S4Se2Sn3 in R3, 2D sheet, 3 layers by HISS -> theoretical smallest direct gap 2.252 eV, hole mass (harmonic mean over directions) 0.505 m_e